{"compound": "Li4Zn4AsP3", "space_group": "P-43m, no. 215", "method": "HSE06", "remark": "doubtful: it includes the strain energy of another functional's geometry", "mixing energy relative to LiZnP and LiZnAs in the F-43m structure [meV atom⁻¹]": 3.562}
{"compound": "Li4Zn4As3P", "space_group": "P-43m, no. 215", "method": "HSE06", "remark": "doubtful: it includes the strain energy of another functional's geometry", "mixing energy relative to LiZnP and LiZnAs in the F-43m structure [meV atom⁻¹]": 3.422}